Calculated properties

We ran HISS on an O vacancy near the interface of SiO2 on polar 4H-SiC surfaces (5.2 Å into the amorphous SiO2 from interface 1, the Si face, (0001), of 4H-SiC against SiO2, total charge 0, reaction: Si-Si + a free H atom → Si• + H-Si, or a bridge of H) (remark: one path at one site in one model; not checked against measurements) and found that its energy change of the reaction (products minus reactants) is -2.15 eV.
When a regular bond between Al and O near the interface of amorphous Al2O3 on (001) SnO (0.4 Å into the amorphous Al2O3 from interface 1, total charge 0, reaction: Al-O + HF → Al-F + H-O) is calculated with RPBE (remark: one path at one site in one model; the bonds that change differ from those named; an end point may not be fully relaxed; may include a change elsewhere in the stack; the path dips below its start; not checked against measurements), the energy change of the reaction (products minus reactants) is -0.55 eV.
We ran HSE on a regular Ga-O bond near the interface of Al2O3-covered GaN(0001) (0.1 Å into the amorphous Al2O3 from interface 1, the Ga face, (0001), of GaN against Al2O3, total charge 0, reaction: among the atoms of Ga-O + HF, a step that breaks Ga-O, Al-F, O-H and Al-F and forms Ga-F, O-H, O-Al and O-Al) (remark: one path at one site in one model; not checked against measurements) and found that its energy change of the reaction (products minus reactants) is 1.25 eV.
We ran RPBE on a threefold-coordinated N with a dangling bond (bonded to three Ga) near the HfO2/GaN(0001) interface (1.1 Å into the GaN from interface 2, the N face, (000-1), of GaN against HfO2, total charge 0, reaction: N-H + H′2 → N-H′ + HH′) (remark: one path at one site in one model; the path dips below its start; not checked against measurements) and found that its energy change of the reaction (products minus reactants) is -1.00 eV.
We ran r2SCAN+rVV10 on a regular Si-Si bond near the interface of SiO2 on Si(001) (model 2) (1.9 Å into the Si from interface 1, total charge 0, reaction: Si-Si + NH3 → Si-NH2 + H-Si) (remark: one path at one site in one model; an end point may not be fully relaxed; the path dips below its start; not checked against measurements) and found that its energy change of the reaction (products minus reactants) is -0.03 eV.
When a threefold-coordinated Si atom with one dangling bond and three Si neighbours, near the interface between HfSiO4 and Si(001) (0.5 Å into the Si from interface 2, the lower (001) face of Si against HfSiO4, total charge 0, reaction: Si-Cl + H2O → Si-OH + HCl) is calculated with HSE (remark: one path at one site in one model; not checked against measurements), the energy change of the reaction (products minus reactants) is 1.32 eV.
When O-vacancy defect near the interface between GeO2 and Ge(001) (0.6 Å into the amorphous GeO2 from interface 1, total charge 0, reaction: among the atoms of Ge-Ge + HCl, a step that breaks Ge-Ge and O-H and forms Ge-Cl, Ge-O, Ge-H and Ge-O) is calculated with RPBE (remark: one path at one site in one model; may include a change elsewhere in the stack; not checked against measurements), the energy change of the reaction (products minus reactants) is -1.39 eV.
When O-vacancy defect near the interface between HfO2 and Si(001) (6.5 Å into the amorphous HfO2 from interface 1, the upper (001) face of Si against HfO2, total charge 0, reaction: the O vacancy + H2 → 2 H on its cations) is calculated with r2SCAN+rVV10 (remark: one path at one site in one model; the start was held apart, and is no minimum; the H2 is bound to the site; not checked against measurements), the energy change of the reaction (products minus reactants) is -1.94 eV.
We ran r2SCAN+rVV10 on V_O defect in the interface region of a-ZrO2 on a-Al2O3 (0.6 Å into the amorphous ZrO2 from interface 1, total charge 0, reaction: the O vacancy + H2 → 2 H on its cations) (remark: one path at one site in one model; the H2 is bound to the site; an end point may not be fully relaxed; the start is hardly a minimum; not checked against measurements) and found that its energy change of the reaction (products minus reactants) is -1.10 eV.
When a Ga dangling bond (backed by two As and one O) near the interface of Al2O3 on cation-terminated In0.5Ga0.5As(001) (0.5 Å into the In0.5Ga0.5As from interface 2, the lower cation-terminated (001) face of In0.5Ga0.5As against Al2O3, total charge 0, reaction: Ga-F + H2O → Ga-OH + HF) is calculated with HSE (remark: one path at one site in one model; an end point may not be fully relaxed; the path dips below its start; the path dips below its end; not checked against measurements), the energy change of the reaction (products minus reactants) is -0.17 eV.
When a threefold-coordinated As with a dangling bond (bonded to three Ga) near the HfO2/GaAs(110) interface (1.2 Å into the GaAs from interface 2, the lower (110) face of GaAs against HfO2, total charge 0, reaction: As• + H2O → As-OH + H) is calculated with r2SCAN+rVV10 (remark: one path at one site in one model; the released atom ends up bonded, not free; an end point may not be fully relaxed; the end is hardly a minimum; the path dips below its start; not checked against measurements), the energy change of the reaction (products minus reactants) is 2.02 eV.
When an N dangling bond (backed by two Si and one Ga) near the interface of Si3N4 on the polar faces of Al0.25Ga0.75N (1.4 Å into the amorphous Si3N4 from interface 1, the metal face, (0001), of Al0.25Ga0.75N against Si3N4, total charge 0, reaction: N-H + H′2 → N-H′ + HH′) is calculated with RPBE (remark: one path at one site in one model; not checked against measurements), the energy change of the reaction (products minus reactants) is 0.00 eV.